First-principles data

| formula | symmetry | system | functional | remark | E_surf [J/m2] |
|---|---|---|---|---|---|
| vysotskite (PdS) | P42/m | (111) surface | r2SCAN | may be polar | 1.0 |
| W3TiP4(10-1) | Pm, No. 6 | - | PBEsol | - | 1.8 |
| Bi2In3K3(011) | Cmcm, No. 63 | - | r2SCAN | - | 0.2 |
| tin(IV) sulfide(311) | Fd-3m, No. 227 | - | r2SCAN | - | 0.4 |
| Cs4O(100) | I41/amd, No. 141 | - | r²SCAN+rVV10 | - | 0.1 |
| Y6Ca2RaO12(11-20) | P-6, No. 174 | - | r2SCAN | - | 1.1 |
| SnY4N3(0001) | P63/mmc, No. 194 | - | r2SCAN | - | 1.9 |
| In3SbSe6(001) | P-1, No. 2 | - | r²SCAN+rVV10 | - | 0.2 |
| Hf2Se3(31-1) | Cc, No. 9 | - | r2SCAN | - | 0.7 |
| zinc silicate-II(111) | - | - | r2SCAN | - | 1.4 |
| Ag2Pd5Sb(001) | I4/mmm, No. 139 | - | r2SCAN | - | 1.3 |
| In2CaSb2(20-21) | P63/mmc, No. 194 | - | r²SCAN+rVV10 | - | 0.7 |
| BiPd(10-10) | P63/mmc, No. 194 | - | r2SCAN | - | 0.7 |
| Sn3CuBa2(110) | Fmmm, No. 69 | - | r2SCAN | - | 0.6 |
| TaNb2C2 | C2/c | (131) surface | r2SCAN | - | 2.2 |
| Be2CaP2(0001) | P-3m1, No. 164 | - | r2SCAN | - | 0.7 |
| Al3Sc7(013) | Immm, No. 71 | - | PBEsol | - | 1.5 |
| Al2CuAgS4(102) | I-42m, No. 121 | - | r²SCAN+rVV10 | - | 0.7 |
| Zr6Pb2O | P4/mnc | (101) surface | r2SCAN | - | 1.2 |
| ordered HgTe0.25Se0.75(11-23) | R3m, No. 160 | - | r²SCAN+rVV10 | - | 0.3 |
| CdAgSb(110) | F-43m, No. 216 | - | r²SCAN+rVV10 | - | 0.7 |
| Ti5ON4 | I4/m | (310) surface | r2SCAN | - | 1.5 |
| Ti3Nb3Sn2 | R32 | (12-32) surface | r2SCAN | - | 1.9 |
| TaNiGe | Pnma | (101) surface, no spin | r2SCAN | - | 2.3 |
| Ni2Se | P4/nmm | (110) surface, no spin | r2SCAN | perhaps lowered by a distortion | 0.6 |
| Ag2GaAlTe4 | I-4 | (121) surface | r2SCAN | - | 0.4 |
| indium(III) fluoride(01-18) | R-3c, No. 167 | - | r²SCAN+rVV10 | - | 1.0 |
| LiGe3SbTe5(001) | Cm, No. 8 | - | r2SCAN | may be polar | 0.4 |
| BeAl2Te4 | I-4 | (101) surface | r2SCAN | - | 0.5 |
| Al2Zn3(0001) | R-3m, No. 166 | - | r2SCAN | - | 0.8 |
| Fe13Ge2(1-21) | P-1, No. 2 | - | r2SCAN | - | 2.1 |
| Sc3Cu3Te8(01-12) | R-3m, No. 166 | - | r2SCAN | - | 0.3 |